First-principles data

Task: estimate the r²SCAN+rVV10 result for In1 La3 Sb1 (Fmmm).
Answer: Drude plasma frequency 1.71 eV, √⟨v_F²⟩ 2.70 ×10⁵ m/s, ρλ 49.3 ×10⁻¹⁶ Ω m², min. plasma freq. 1.39 eV, ω_p,max 1.92 eV and ρ × λ (best axis) 41.9 ×10⁻¹⁶ Ω m²

Task: estimate the r²SCAN result for In1 Y1 (Pnma).
Answer: Drude plasma frequency 2.61 eV, √⟨v_F²⟩ 3.65 ×10⁵ m/s, ρλ 28.2 ×10⁻¹⁶ Ω m², min. plasma freq. 2.39 eV, ω_p,max 2.87 eV and ρ × λ (best axis) 22.7 ×10⁻¹⁶ Ω m²